Calculated properties

According to RPBE//r2SCAN+rVV10, the removal of one surface atom as SiF4(g) on α-quartz SiO₂(0001) with 9.7 F per nm², after adsorption of 0.7 HF per nm² (1.44 nm² supercell) (remark: not checked against measurements; a rebuilt layer, which a real surface needn't reach; an upper bound) has a removal energy (at the easiest site found, with any ligands taken from the surface) of 0.76 eV.
At the HSE06 ΔSCF on r2SCAN geometries level, a Ga atom (neighbours O at 1.82, 1.86, 1.87 and 1.93 Å; nearest metal Ga at 2.88 Å; 2.46 Å from the defect) at interstitial H (charge +1; as a hydroxyl; nearest metals Ga at 2.5 Å, In at 2.6 Å, Ga at 2.6 Å, Ga at 2.7 Å and In at 2.8 Å) in indium gallium oxide (amorphous, 1 In per 5 Ga) (remark: not checked against measurements; a learned potential made the glass; without the cell's charged background, about 0.2 eV higher per unit of positive charge) shows a core-level Ga 2p binding-energy shift (relative to its element's mean in the defect-free film) of 0.89 eV.
At the HISS level, S on As's site next to a vacancy of Ga in zinc-blende GaAs in F-43m (net spin 2 μB at charge 0 and 1 μB at charge -1) (remark: the spin is unsure) shows a mass-weighted displacement ΔQ between the charge states (0/-1) of 4.19 amu^½ Å and a largest displacement of an atom between the charge states (0/-1) of 0.35 Å.
According to a mean-field microkinetic model on optB88-vdW//rev-vdW-DF2 (worse than guessing on published processes), thermal ALD of Cu on Cu(111) from Cu(P(CH3)3)(acac), then O2, then NH3 (doses: 10 Pa for 2 s then 100 Pa for 10 s then 100 Pa for 10 s, with 5 s purges, acac: acetylacetonate) (remark: this model missed its lab check; the model has no sink for the precursor's carbon, so any that stays limits growth; saturation is unsure, as dense layers rebuild the surface; unlimited, CVD-like growth from an endless supply of gas, with solid Cu3N (which is unstable to its elements at 300 °C, and so stands for an impure film) favoured) has a net Cu growth per cycle (200 °C) of 76000 atoms/nm².
At the ωB97M-V/C-PCM//B3LYP-D4 level, Hf–N bond cleavage in HfF₃-NHHf(OH)₃ (a cluster model of an oxidized hafnium nitride surface) by HF₂⁻ in aqueous solution (3 extra explicit H2O, [etchant] = 1 M, incoming ligand coordinates to the metal first) (remark: this method missed its lab check; the metal has fewer neighbors than in many solids, so may react far more easily than its film; the metal may hold too few waters; ωB97M-V's barriers on metals are below measured ones; forms with a further bridge, which can be much lower, were left out) shows a Gibbs energy barrier at 25 °C (largest rise from the reactants or any minimum reached first) of 69.5 kJ/mol and a log10 of the Eyring rate per bond in s⁻¹ (25 °C, 1 mol/L of etchant) of 0.6.
At the binary-encounter-Bethe (BEB) theory on G0W0 levels//ωB97X-D3(BJ) level, gaseous NiH (name: nickel monohydride) (remark: not checked against measurements) shows an electron-impact ionization rate coefficient (Maxwellian electrons, kT = 2 eV) of 2.5e-16 m³/s, an electron-impact ionization rate coefficient (Maxwellian electrons, kT = 3 eV) of 1.6e-15 m³/s, an electron-impact ionization rate coefficient (Maxwellian electrons, kT = 5 eV) of 8.1e-15 m³/s and an electron-impact ionization rate coefficient (Maxwellian electrons, kT = 10 eV) of 3.5e-14 m³/s.
At the DFT-HSE06 level, Ti on Hf's site in HfO2 in Pca21 (charge -2, spin 1, about C1 symmetry) (remark: the electron may be partly the host's own) shows a net spin on all the Hf atoms of 0.09 electrons, a net spin on all the O atoms of 0.25 electrons and a net spin on all the Ti atoms of 1.66 electrons.
At the DFT-r2SCAN level, a Ga atom (bonded to 4 O; 3.54 Å from the defect) at an O vacancy holding two H (charge 0; as two H on metals; the missing O was bonded to 2 In and 1 Ga; nearest metals Ga at 1.9 Å, In at 2.0 Å, In at 2.1 Å, In at 3.4 Å and In at 3.8 Å) in amorphous In-Ga oxide (In:Ga = 2:1) (remark: not checked against measurements; a learned potential made the glass; the structure isn't a minimum in HSE06; includes a lasting rearrangement of the glass; with the core hole its sign may differ) shows an initial-state Ga 1s binding-energy shift (relative to its element's mean in the defect-free film) of -0.25 eV and an initial-state Ga 1s binding-energy shift (relative to the same atom without the defect) of -0.17 eV.
At the HSE06 ΔSCF level, an O atom (bonded to 3 Al at 1.76 to 1.89 Å; 2.7 Å from the defect's centre; 2.4 Å into the amorphous Al2O3 from the interface) at an O vacancy (charge +2; 2.0 Å into the amorphous Al2O3 from the interface) in a stack of bilayer of a-Al₂O₃ on top of a-InGaZnO₄ (remark: atoms' shifts narrowly missed their lab check; one small model of the interface; includes a wider rearrangement of the stack) shows a core-level O 1s binding-energy shift (relative to the mean line inside the amorphous Al2O3 without the defect) of -0.01 eV.
According to HSE06 on r2SCAN geometries, an O atom (of a hydroxyl; neighbours Zn at 2.00 Å (which has 4 O), Zn at 2.03 Å (4 O), Zn at 2.11 Å (4 O); H at 0.986 Å; 0.99 Å from the defect) at interstitial H (charge -1; as a hydroxyl; nearest metals Zn at 2.4 Å, Zn at 2.5 Å, Zn at 2.5 Å, Ga at 2.5 Å and Zn at 2.9 Å) in a-In–Ga–Zn–O with cation ratio In:Ga:Zn = 1:1:2 (remark: such values missed their lab check; a learned potential made the glass; it may ionize in a larger cell; metals trap two of the electrons, and in HSE06 such forms are almost never as stable as charge +1) has a quadrupole coupling C_Q of ¹⁷O of -4.23 MHz and a field-gradient asymmetry η of 0.34.
According to r2SCAN+rVV10, polar orthorhombic (Pca21) ZrO2 with La on 12.5% of the cation sites and W on 6.25% of the cation sites (stress-free, one quasi-random Zr26La4W2O64 cell, single domain, axis 1 the long one and 3 along the polarization as counted from fluorite) has a clamped-ion piezoelectric constant e33 of 0.59 C/m², an internal-strain part of the piezoelectric constant e33 of -2.65 C/m² and a clamped-ion elastic constant C33 of 406 GPa.
According to rev-vdW-DF2, an ordered monolayer of the thiol C6H6S (R-SH → RS* + H*, R = phenyl, H* on a surface anion) on uncoated wurtzite-phase ZnO (10-10) (2.98 × 10¹⁴ molecules/cm², 1 per cell) has a mean number of bonds to the surface of 2 per molecule and a mean bond length from the molecule's S to the surface's Zn of 2.41 Å.
At the HSE06 on r2SCAN+rVV10 geometries level, a freestanding (001)-oriented Hf₀.₅Zr₀.₅O₂ thin film 8 cation layers thick, cut from the ferroelectric orthorhombic Pca2_1 phase (bulk P_s along c, interleaved Hf and Zr atomic layers, nothing adsorbed, faces named from the direction of P_s as cut) (remark: not checked against measurements; the film left that phase as it relaxed, and what it became depends on the search) shows an excess energy per surface area (mean of both faces, relative to the crystal) of 1.268 J/m², an energy relative to the bulk monoclinic (P21/c) phase of 328.8 meV per cation and a vacuum level at the polarization's positive face minus that at its negative face of 0.00 eV.
At the r2SCAN + defect scattering theory level, the carbon–vacancy complex (Cᵢ–V_{Al}) in monoclinic Al1 Au1 in P2₁/m (2e-site Al vacancy, first neighbor Au at 2.59 Å, β of 92°) (remark: not checked against measurements; may depend on the cell's size; only metastable, as the same atoms are lower as a pair) shows a residual resistivity in the dilute limit (averaged over directions) of 41.9 μΩ cm per at.%, a residual resistivity in the dilute limit (along a) of 63.5 μΩ cm per at.%, a residual resistivity in the dilute limit (along b) of 39.0 μΩ cm per at.% and a residual resistivity in the dilute limit (along c) of 23.2 μΩ cm per at.%.
At the binary-encounter-Bethe (BEB) theory on G0W0 levels//ωB97X-D3(BJ) level, gaseous WO2 (name: tungsten dioxide) (remark: not checked against measurements; spin-contaminated) shows a peak total electron-impact ionization cross section of 8.22 Å² and an electron energy at the peak of the ionization cross section of 80 eV.
According to DFT (LDA), a bilayer of MoSiGeN4 (N-Ge-N-Mo-N-Si-N from the bottom) on MoSi2N4 midway between AbBcBbA BcCaCcB and AbBcBbA CaAbAaC stacking (sites lettered from the bottom, anions in capitals, strained to a common lattice) (remark: not checked against measurements) has an energy relative to AbBcBbA BcCaCcB stacking of 13.36 meV per unit cell, an interlayer spacing between the facing atomic planes of 3.035 Å and an electrostatic potential step (vacuum above minus below) of 570.9 mV.